Simulation summary

CeNi$_{2}$B$_{2}$N in I4/mmm, #139 / r2SCAN / energy of formation: -0.82 eV/atom
V8O9 in P-1 / r²SCAN+U / energy of formation: -2.24 eV/atom